Calculated properties

alpha-quartz silica, As_{Si} center, net spin 0 μB at charge +1 and 1 μB at charge 0 by HSE06 (remark: one charge is never the lowest (negative U); such values missed their lab check) -> relaxation energy (charge +1, from the geometry of charge 0) 2.85 eV, Huang Rhys factor (charge +1, from the geometry of charge 0) 85, effective phonon energy (charge +1, along the +1/0 configuration coordinate) 31 meV, relaxation energy (charge 0, from the geometry of charge +1) 2.39 eV, Huang Rhys factor (charge 0, from the geometry of charge +1) 62, effective phonon energy (charge 0, along the +1/0 configuration coordinate) 35 meV
zinc blende gallium phosphide, Ru_{Ga} center, net spin 0 μB at charge +1 and 1 μB at charge 0 by DD-r²SCAN (remark: such values missed their lab check) -> relaxation energy (charge +1, from the geometry of charge 0) 0.19 eV, Huang Rhys factor (charge +1, from the geometry of charge 0) 9.5, effective phonon energy (charge +1, along the +1/0 configuration coordinate) 19 meV, relaxation energy (charge 0, from the geometry of charge +1) 0.20 eV, Huang Rhys factor (charge 0, from the geometry of charge +1) 9.6, effective phonon energy (charge 0, along the +1/0 configuration coordinate) 20 meV
monoclinic HfO2 in P21/c, C on O's site, on the O site with 4 Hf neighbours at a mean 2.20 Å, net spin 1 μB at charge -1 and 0 μB at charge -2 by DD-r²SCAN (remark: one charge is never the lowest (negative U); such values missed their lab check) -> relaxation energy (charge -1, from the geometry of charge -2) 1.00 eV, Huang Rhys factor (charge -1, from the geometry of charge -2) 27, effective phonon energy (charge -1, along the -1/-2 configuration coordinate) 31 meV, relaxation energy (charge -2, from the geometry of charge -1) 1.02 eV, Huang Rhys factor (charge -2, from the geometry of charge -1) 26, effective phonon energy (charge -2, along the -1/-2 configuration coordinate) 32 meV
Si2N2O in Cmc21, vacancy of O, net spin 0 μB at charge 0 and 1 μB at charge -1 by HISS (remark: such values missed their lab check) -> relaxation energy (charge 0, from the geometry of charge -1) 1.15 eV, Huang Rhys factor (charge 0, from the geometry of charge -1) 17, effective phonon energy (charge 0, along the 0/-1 configuration coordinate) 58 meV, relaxation energy (charge -1, from the geometry of charge 0) 1.02 eV, Huang Rhys factor (charge -1, from the geometry of charge 0) 15, effective phonon energy (charge -1, along the 0/-1 configuration coordinate) 57 meV
w-aluminum nitride, Zr_{Al} center, net spin 0 μB at charge +1 and 1 μB at charge 0 by HSE06 (remark: such values missed their lab check) -> relaxation energy (charge +1, from the geometry of charge 0) 0.81 eV, Huang Rhys factor (charge +1, from the geometry of charge 0) 16, effective phonon energy (charge +1, along the +1/0 configuration coordinate) 41 meV, relaxation energy (charge 0, from the geometry of charge +1) 0.76 eV, Huang Rhys factor (charge 0, from the geometry of charge +1) 16, effective phonon energy (charge 0, along the +1/0 configuration coordinate) 39 meV
4H-SiC in P63mc, interstitial Fe, net spin 3 μB at charge +1 and 2 μB at charge 0, in a metastable form at charge 0 by HSE06 (remark: such values missed their lab check) -> relaxation energy (charge +1, from the geometry of charge 0) 0.43 eV, Huang Rhys factor (charge +1, from the geometry of charge 0) 8.0, effective phonon energy (charge +1, along the +1/0 configuration coordinate) 47 meV, relaxation energy (charge 0, from the geometry of charge +1) 0.35 eV, Huang Rhys factor (charge 0, from the geometry of charge +1) 6.8, effective phonon energy (charge 0, along the +1/0 configuration coordinate) 43 meV
wurtzite zinc oxide in P6₃mc, V_{O}-Hᵢ pair, net spin 0 μB at charge +3 and 1 μB at charge +2, in a metastable form at charge +2 by HISS (remark: one charge is never the lowest (negative U); the pair isn't bound at some charges; from an extrapolated curve; such values missed their lab check) -> relaxation energy (charge +2, from the geometry of charge +3) 1.06 eV, Huang Rhys factor (charge +2, from the geometry of charge +3) 55
β-Si3N4 in P63/m, P on N's site, on the N site with 3 Si neighbours at a mean 1.74 Å, net spin 1 μB at charge +1 and 0 μB at charge 0, in a metastable form at charge +1 by DD-r²SCAN (remark: one charge is never the lowest (negative U); such values missed their lab check) -> relaxation energy (charge +1, from the geometry of charge 0) 1.12 eV, relaxation energy (charge 0, from the geometry of charge +1) 1.07 eV
InGaZnO₄ (IGZO) in P2/m, N_{O}-V_{O} pair, with its cations ordered, on the O site with 2 Ga + 2 Zn neighbours at a mean 2.03 Å and the O site with 3 In + 1 Zn neighbours at a mean 2.12 Å, net spin 0 μB at charge +3 and 1 μB at charge +2 by HISS (remark: one charge is never the lowest (negative U); a lower electronic state was found; the pair isn't bound at some charges; from an extrapolated curve; such values missed their lab check) -> relaxation energy (charge +2, from the geometry of charge +3) 6.25 eV
diamond cubic Si in Fd-3m, Au on Si's site next to Te on Si's site, net spin 1 μB at charge 0 and 0 μB at charge -1 by HISS (remark: such values missed their lab check) -> relaxation energy (charge 0, from the geometry of charge -1) 0.17 eV, Huang Rhys factor (charge 0, from the geometry of charge -1) 10, effective phonon energy (charge 0, along the 0/-1 configuration coordinate) 16 meV, relaxation energy (charge -1, from the geometry of charge 0) 0.15 eV, Huang Rhys factor (charge -1, from the geometry of charge 0) 9.6, effective phonon energy (charge -1, along the 0/-1 configuration coordinate) 16 meV
wurtzite GaN in P63mc, Sn on Ga's site next to a vacancy of Ga, net spin 1 μB at charge -1 and 0 μB at charge -2 by DD-r²SCAN (remark: such values missed their lab check) -> relaxation energy (charge -1, from the geometry of charge -2) 0.61 eV, Huang Rhys factor (charge -1, from the geometry of charge -2) 14, effective phonon energy (charge -1, along the -1/-2 configuration coordinate) 38 meV, relaxation energy (charge -2, from the geometry of charge -1) 0.68 eV, Huang Rhys factor (charge -2, from the geometry of charge -1) 14, effective phonon energy (charge -2, along the -1/-2 configuration coordinate) 42 meV
corundum (aluminum oxide), P_{Al} center, net spin 1 μB at charge -1 and 0 μB at charge -2 by HISS (remark: such values missed their lab check) -> relaxation energy (charge -1, from the geometry of charge -2) 2.14 eV, Huang Rhys factor (charge -1, from the geometry of charge -2) 44, effective phonon energy (charge -1, along the -1/-2 configuration coordinate) 43 meV, relaxation energy (charge -2, from the geometry of charge -1) 1.83 eV, Huang Rhys factor (charge -2, from the geometry of charge -1) 41, effective phonon energy (charge -2, along the -1/-2 configuration coordinate) 38 meV
monoclinic gallium(III) oxide, Ag_{Ga} center, on the Ga site with 6 O neighbours at a mean 2.00 Å, net spin 2 μB at charge 0 and 1 μB at charge -1 by DD-r²SCAN (remark: such values missed their lab check) -> relaxation energy (charge 0, from the geometry of charge -1) 1.03 eV, Huang Rhys factor (charge 0, from the geometry of charge -1) 21, effective phonon energy (charge 0, along the 0/-1 configuration coordinate) 42 meV, relaxation energy (charge -1, from the geometry of charge 0) 1.08 eV, Huang Rhys factor (charge -1, from the geometry of charge 0) 25, effective phonon energy (charge -1, along the 0/-1 configuration coordinate) 38 meV
HfZrO4 in Pc, W on Hf's site, net spin 3 μB at charge -1 and 2 μB at charge -2 by DD-r²SCAN (remark: one charge is never the lowest (negative U); from an extrapolated curve; such values missed their lab check) -> relaxation energy (charge -2, from the geometry of charge -1) 1.06 eV, Huang Rhys factor (charge -2, from the geometry of charge -1) 34
ordered Ge₀.₂₅Si₀.₇₅ in P4̄m2, Mn_{Si} center, an ordered alloy, on the 2g site with 2 Si + 2 Ge neighbours at a mean 2.38 Å by HSE06 (remark: unreliable, as a larger cell changes the relaxation energy greatly; this method missed its lab check on levels) -> relaxation energy (electron capture at charge 0) 0.14 eV, mean phonon energy (electron capture at charge 0) 29 meV
zinc blende Si₀.₅Ge₀.₅, Mn_{Si} center, an ordered alloy, net spin 4 μB at charge -1 and 5 μB at charge -2 by HISS (remark: such values missed their lab check) -> relaxation energy (charge -1, from the geometry of charge -2) 0.12 eV, Huang Rhys factor (charge -1, from the geometry of charge -2) 6.3, effective phonon energy (charge -1, along the -1/-2 configuration coordinate) 19 meV, relaxation energy (charge -2, from the geometry of charge -1) 0.13 eV, Huang Rhys factor (charge -2, from the geometry of charge -1) 6.4, effective phonon energy (charge -2, along the -1/-2 configuration coordinate) 20 meV
zinc blende indium phosphide in F4̄3m, V_{P} center, net spin 0 μB at charge +1 and 1 μB at charge 0 by HISS (remark: one charge is never the lowest (negative U); such values missed their lab check) -> relaxation energy (charge +1, from the geometry of charge 0) 0.39 eV, Huang Rhys factor (charge +1, from the geometry of charge 0) 40, effective phonon energy (charge +1, along the +1/0 configuration coordinate) 9 meV, relaxation energy (charge 0, from the geometry of charge +1) 0.47 eV, Huang Rhys factor (charge 0, from the geometry of charge +1) 44, effective phonon energy (charge 0, along the +1/0 configuration coordinate) 10 meV
diamond-cubic germanium, Cu_{Ge} center, net spin 1 μB at charge 0 and 2 μB at charge -1 by r2SCAN (remark: the spin is unsure; depends on the cell's size; such values missed their lab check) -> relaxation energy (charge 0, from the geometry of charge -1) 0.01 eV, Huang Rhys factor (charge 0, from the geometry of charge -1) 1.1, effective phonon energy (charge 0, along the 0/-1 configuration coordinate) 9 meV, relaxation energy (charge -1, from the geometry of charge 0) 0.02 eV, Huang Rhys factor (charge -1, from the geometry of charge 0) 1.7, effective phonon energy (charge -1, along the 0/-1 configuration coordinate) 10 meV